{"formula": "one Fe atom on free-standing graphene with a divacancy rebuilt as three pentagons and three heptagons", "xc": "r2SCAN+rVV10", "remark": "not checked against measurements; assumes that the spin changes freely", "barrier to cross the sheet from its landing position [eV]": 2.29}